HISS run on an O vacancy near the interface of SiO2 on the polar faces of 4H-SiC (model 3), 5.2 Å into the amorphous SiO2 from interface 2, the C face, (000-1), of 4H-SiC against SiO2, at a site bonded to 2 Si (remark: one site in one model; a metastable level in HSE06; the same calculation in HSE06 missed its lab check) finished: +1/0 CTL referenced to the 4H-SiC VBM = 0.63 eV